Simulation summary

Pr3Co13B2 (space group P6/mmm) by GGA-PBE -> volume per atom 13.4 Å^3/atom